DFT results

According to GGA-PBEsol, the (111) surface of fluorite-type CoSi2 in Fm-3m (15.5 Å film) has a density of states within about 0.2 eV of the Fermi energy of 0.465 states/eV per atom.
At the r²SCAN level, the (112̄0) face of InAuNiSn in P3m1 (thickness t = 6.2 Å) (remark: doubtful: the k-mesh, or the interpolation on it, may be too coarse) shows a density of states within about 0.2 eV of the Fermi energy of 0.483 states/eV per atom.
According to LDA, the (101̄0) face of NiAs-type SnCu (thickness t = 3.6 Å) (remark: doubtful) has a density of states within about 0.2 eV of the Fermi energy of 0.498 states/eV per atom.
At the LDA level, hcp Y shows a density of states within about 0.2 eV of the Fermi energy of 1.951 states/eV per atom.
At the PW91 level, the (100) face of LaIr₂As₂ in P4/nmm (thickness t = 4.3 Å) (remark: doubtful) shows a density of states within about 0.2 eV of the Fermi energy of 0.745 states/eV per atom.
At the GGA-PBE level, the (101) surface of SrCo2As2 in I4/mmm (11.3 Å film) shows a density of states within about 0.2 eV of the Fermi energy of 0.764 states/eV per atom and a maximum local spin moment of 0.000 μ_B.
At the GGA-PBEsol level, Ag₂In₃ in P3̄m1 shows a density of states within about 0.2 eV of the Fermi energy of 0.393 states/eV per atom.
According to PW91, CoAl₇ in C2/m has a density of states within about 0.2 eV of the Fermi energy of 0.459 states/eV per atom.